First-principles data

According to PET-OMat-S (machine-learned potential), Au substituting for Pt (next to 2 Ga, 8 Pt and 2 Ti) in TiPt6Ga (P4/mmm) (1 in 24) has a substitution energy of 0.70 eV.
According to rev-vdW-DF2, an As dopant on a Te site in Pt$_{2}$Se$_{3}$Te (P2/m, no. 10) (substitution level 1/4) (remark: doubtful: it includes the strain energy of another functional's geometry) has a substitution energy of 0.10 eV.
According to LDA, a Li dopant on an Ag site in trigonal silver fulminate (AgNCO) (substitution level 1/6) (remark: doubtful: it includes the strain energy of another functional's geometry) has a substitution energy of -2.49 eV.
According to r2SCAN+SOC, an Au dopant on a Pt site in filled skutterudite ThPt$_{4}$Ge$_{12}$ (substitution level 1/8) (remark: doubtful: it includes the strain energy of another functional's geometry) has a substitution energy of 0.99 eV.
According to MACE-MPA-0 (machine-learned potential), Co substituting for Pd in Pd3In (Pm-3m) (1 in 24) has a substitution energy of 0.95 eV.
At the r²SCAN level, Mn substituting for Zn in Cu2ZnGeTe4 (I-4) (1 in 4) shows a substitution energy of 0.03 eV.
According to N12, an As dopant on a Ni site in ZrNi$_{2}$Si$_{2}$ (I4/mmm, no. 139) (substitution level 1/10) (remark: doubtful: it includes the strain energy of another functional's geometry) has a substitution energy of 2.51 eV.
At the HSE06 level, a P dopant on an O site (site 2 of 2) in K$_{3}$YB$_{2}$O$_{6}$ (Pnnm, no. 58) (substitution level 1/24) shows a substitution energy of 6.29 eV.
According to PBEsol, Zn substituting for Mg in AlB2-type MgB2 (P6/mmm) (1 in 24) has a substitution energy of 1.22 eV.
According to LDA, a Ba dopant on a Rb site in RbCuO$_{2}$ (C2/c, no. 15) (substitution level 1/8) (remark: doubtful: it includes the strain energy of another functional's geometry) has a substitution energy of -2.69 eV.
According to HSE06, In substituting for Zn in Cu2ZnSiSSe3 (Cm) (1 in 4) (remark: doubtful: it includes the strain energy of another functional's geometry) has a substitution energy of 1.57 eV.
According to LDA, an Ag dopant on a Ta site in wolframite-type GaTaO$_{4}$ (P2/c, no. 13) (substitution level 1/8) (remark: doubtful: it includes the strain energy of another functional's geometry) has a substitution energy of 12.95 eV.
At the r²SCAN level, substitutional W on the Cu site in stannite-type copper zinc germanium sulfide (site fraction 1/8) (remark: doubtful: a missing or small moment may come from starting with too little spin, or none) shows a substitution energy of 3.54 eV.
At the r²SCAN level, a Cd dopant on an Al site in Ta$_{3}$Al$_{2}$C (P4$_{1}$32, no. 213) (substitution level 1/8) shows a substitution energy of 1.11 eV.
At the vdW-DF3-opt1 level, Ag substituting for Ti in TiW7 (P-4m2) (1 in 4) (remark: doubtful: it includes the strain energy of another functional's geometry) shows a substitution energy of 2.77 eV.
At the revTPSS level, a Sb dopant on a Te site (next to 1 Ag and 3 Ga) in AgGaTe$_{2}$ (R3m, no. 160) (substitution level 1/14) (remark: doubtful: it includes the strain energy of another functional's geometry) shows a substitution energy of 0.08 eV.
At the LDA level, an As dopant on a P site in RbKAuP (Ama2, no. 40) (substitution level 1/8) (remark: doubtful: it includes the strain energy of another functional's geometry) shows a substitution energy of -0.01 eV.
At the HSE06 level, a P dopant on a Si site (site 3 of 4) in GeSi$_{3}$ (P$\bar{4}$m2, no. 115) (substitution level 1/24) (remark: doubtful: it includes the strain energy of another functional's geometry) shows a substitution energy of 0.47 eV.
At the PBEsol level, a Sc dopant on a Cd site in chalcopyrite CdSnP$_{2}$ (substitution level 1/8) shows a substitution energy of -0.87 eV.
According to MACE-MPA-0 (machine-learned potential), a Fe dopant on a Cu site in Hf$_{3}$Cu$_{2}$Zn$_{3}$ (P$\bar{6}$2m, no. 189) (substitution level 1/6) (remark: doubtful: it relaxed to a cell whose proportions differ from the given one's by over 8%) has a substitution energy of -0.82 eV.
At the r2SCAN+rVV10 level, a vanadium dopant on a Cr site in CoCrO$_{4}$ (C2/c, no. 15) (substitution level 1/6) (remark: doubtful: it includes the strain energy of another functional's geometry) shows a substitution energy of -0.92 eV.
At the MACE-MPA-0 (machine-learned potential) level, Br substituting for S (site 1 of 8) in Hf2ZrNbS8 (P3m1) (1 in 32) (remark: doubtful: it includes the strain energy of another functional's geometry) shows a substitution energy of 0.06 eV.
At the PBEsol level, a Pd dopant on an Au site (site 1 of 3) in Ni$_{3}$Au$_{5}$ (Cmmm, no. 65) (substitution level 1/20) shows a substitution energy of -0.22 eV.
According to HSE06, an Ag dopant on a vanadium site (site 3 of 3) in V$_{5}$S$_{8}$ (C2/m, no. 12) (substitution level 1/10) (remark: doubtful: it includes the strain energy of another functional's geometry) has a substitution energy of 2.77 eV.